ZnTi2O4 (space group Cmcm); r2SCAN meta-GGA; theoretical band gap 0.0 eV